GeSnO4 (Pmn21) was studied in LDA, where its E$_f$ equals -1.88 eV/atom. BaSrPd4As4 (C2/m) was studied in r2SCAN (remark: doubtful: it includes the strain energy of another functional's geometry), where its E$_f$ equals -0.84 eV/atom. CSi$_9$ (I$\bar{4}$) was studied in revPBE (remark: doubtful: it includes the strain energy of another functional's geometry), where its E$_f$ equals 0.08 eV/atom. hexagonal GaTe (P63/mmc) was studied in PBE+D3(BJ), where its E$_f$ equals -0.31 eV/atom. As measured, GaTe (C2/m) has a formation enthalpy of -78 kJ/mol (298 K, calorimetry).